Simulation summary

Crystal, Symmetry, Case, Theory, Result
Ge3Si5, I-42m, "N substituting for Ge (site 1 of 2), 1 in 12", r2SCAN, energy of substitution 1.7 eV
rock-salt ScS, Fm-3m, "Sn substituting for Sc, 1 in 16", r2SCAN, energy of substitution 4.7 eV
monoclinic As3Ga5In2P4, Cm, "Sn atom occupying a Ga lattice site (Sn_Ga) (site 2 of 5), substitution level 1/10", PET-MAD-S 1.6 (machine-learned potential), energy of substitution 1.0 eV
monoclinic As2Bi3Ca3PSe3, Cm, -, HSE06, formation enthalpy -0.9 eV atom⁻¹